First-principles data

LDA+SOC predicts that GeSeU in #139 has a density of states within about 0.2 eV of the Fermi level of 1.575 states/eV per atom, a largest spin moment on one atom of 1.101 μB and a largest orbital moment on one atom, in size of 1.697 μB. Experimentally, GeSeU (I4/mmm) has an ordered moment of 0.3 μB (UGeTe type, for U).

DFT (PBEsol) gives Co5Ti in #216 (ε_biax = +2.25% in the (001) plane) (remark: doubtful) a density of states within about 0.2 eV of the Fermi level of 1.230 states/eV per atom, a spin polarisation near the Fermi level of -68.31 %, a largest spin moment on one atom of 1.673 μB, a magnetocrystalline anisotropy (positive for an easy axis) of -0.047 meV/atom, a magnetocrystalline anisotropy per volume (positive for an easy axis) of -0.652 MJ/m³ and an orbital moment of the most magnetic element of 0.066 μB.

WC predicts that Y4CoCuS2 in Amm2 (+3% biaxial strain in the (001) plane, other dimensions held) has a density of states within about 0.2 eV of the Fermi level of 0.631 states/eV per atom, an energy relative to the unstrained cell of 24.31 meV/atom and a mean in-plane stress, positive in tension of 5.808 GPa.

vdW-DF3-opt2 predicts that Au4Li4Pt in #139 has a density of states within about 0.2 eV of the Fermi level of 0.245 states/eV per atom.

rev-vdW-DF2 gives Pt3SSe5 in #8 a density of states within about 0.2 eV of the Fermi level of 0.209 states/eV per atom.

HSE06 hybrid DFT predicts that As4In5Sb in #139 (P = 2 GPa) has a density of states within about 0.2 eV of the Fermi level of 0.431 states/eV per atom.

r2SCAN+D4 predicts that 1T-SiTe2 (ε_[1-100] = -2.4%, uniaxial) has a density of states within about 0.2 eV of the Fermi level of 0.369 states/eV per atom, a mean Fermi velocity of 5.389 10⁵ m/s, an energy relative to the unstrained cell of 2.311 meV/atom and a uniaxial stress, positive in tension of -0.995 GPa.

HSE06 hybrid DFT predicts that AuIrMo in #11 has a density of states within about 0.2 eV of the Fermi level of 0.343 states/eV per atom, a shear modulus (Hill average) of 76.81 GPa, a Young's modulus (Hill average) of 211.0 GPa, a Poisson's ratio (Hill average) of 0.373, a longitudinal speed of sound in a polycrystal of 4.652 km/s and a transverse speed of sound in a polycrystal of 2.091 km/s.

TM gives Sn6Si3C in I-4m2 (remark: doubtful) a density of states within about 0.2 eV of the Fermi level of 0.191 states/eV per atom.

r2SCAN meta-GGA predicts that MoPt3 in R-3m has a density of states within about 0.2 eV of the Fermi level of 0.812 states/eV per atom, a mean Fermi velocity of 5.288 10⁵ m/s, a shear modulus (Hill average) of 82.93 GPa, a Young's modulus (Hill average) of 225.7 GPa, an elastic constant C11 of 407.4 GPa and an elastic constant C12 of 250.7 GPa.

r2SCAN-L gives B6Hf2V in #191 a density of states within about 0.2 eV of the Fermi level of 0.402 states/eV per atom.

LDA+SOC gives As2NiTi6 in #189 a density of states within about 0.2 eV of the Fermi level of 0.824 states/eV per atom.

PBEsol+SOC predicts that AuRhV in #107 has a density of states within about 0.2 eV of the Fermi level of 0.962 states/eV per atom.

DFT (PBEsol) predicts that Cr3Pd5Pt2 in #123 has a density of states within about 0.2 eV of the Fermi level of 1.036 states/eV per atom, a spin polarisation near the Fermi level of 6.42 % and a largest spin moment on one atom of 0.540 μB.

WC predicts that Nb5Zn in #123 has a density of states within about 0.2 eV of the Fermi level of 1.051 states/eV per atom.

LAK gives AsC2Hf4Mg in #187 a density of states within about 0.2 eV of the Fermi level of 0.480 states/eV per atom.